At the r2SCAN+rVV10 level, a C atom (in a molecule with no bond to the surface; bonded to 3 H and C) of intact adsorbed butanal on hydroxylated α-cristobalite SiO2(101) (single silanols, 4.9 OH/nm²) (adsorption density 0.61 nm⁻²) (remark: at best metastable, as a reacted form is lower) shows a r(C-H) of 1.09 Å, a d(C–C) of 1.52 Å and a height above the topmost non-hydrogen atom of the adsorbate-free surface of 1.9 Å.